We ran HSE06 on La substituting for Ba (site 2 of 4) in Ba7Al13 [P-3m1] (1 in 14) and found that its substitution energy is -0.8 eV.